Ge(111):Br (1 Br per top Ge), etch step (*Ge)3GeBr + H(g) → (*Ge)2GeHBr + *Ge• (H• breaking the Ge-Ge back bond), 1.25 nm² cell by rev-vdW-DF2//r2SCAN+rVV10 (remark: not checked against measurements) => adsorption energy of the pre-reaction complex (negative if exothermic) -0.09 eV, E(product) − E(separated reactants) -0.91 eV
hydroxylated alpha-Al2O3 (0001) surface with 15.3 bridging OH groups per square nanometre, reaction O-H* + VCl4 → O-VCl3* + HCl (first ligand exchange), 1.37 nm² cell by r2SCAN+rVV10 (remark: not checked against measurements; other bonds change too) => precursor-state adsorption energy before reaction (negative = bound) -1.78 eV, overall reaction energy, from separated reactants to separated products -0.84 eV, reaction energy ΔE, separated reactants → adsorbed products (before desorption) -1.34 eV, product desorption energy 0.50 eV
stepped Si(001)-2x1:H surface, SB steps, rebonded edge structure, reaction SiH3(g) + H* → SiH4(g) (abstraction by a radical) at a surface Si atom that is rebonded to a step, 4.73 nm² cell by r2SCAN+rVV10 (remark: not checked against measurements; the surface has already gained unpaired spins) => precursor-state adsorption energy before reaction (negative = bound) -0.66 eV
α-cristobalite SiO2(101) with 4.9 single silanols per nm², etch step (*NH)SiF3 + H2O(g) → *NH2 + SiF3(OH)(g) (H2O breaking the last Si-N back bond), 1.63 nm² cell by HSE06-D3(BJ)//r2SCAN+rVV10 with a CCSD(T) cluster correction (remark: not checked against measurements; the reference surface relaxed to a lower form) => adsorption energy of the pre-reaction complex (negative if exothermic) -0.66 eV, energy of the separated products relative to the separated reactants 0.02 eV, energy of the adsorbed products relative to the separated reactants -0.92 eV
NH2/NH-terminated β-Si3N4(0001) (6.0 NH2/nm², 6.0 NH/nm²), etch step (*N)SiF3 + COF2(g) → *N(COF) + SiF4(g) (COF2 breaking the last Si-N back bond; once the site has reacted with 2 HF; the site also has a dative bond), 1.50 nm² cell by HSE06-D3(BJ)//r2SCAN+rVV10 (remark: not checked against measurements; the reference surface relaxed to a lower form) => adsorption energy of the pre-reaction complex (negative if exothermic) -0.36 eV, reaction energy ΔE at the most favourable site found (isolated reactants to isolated products) -0.94 eV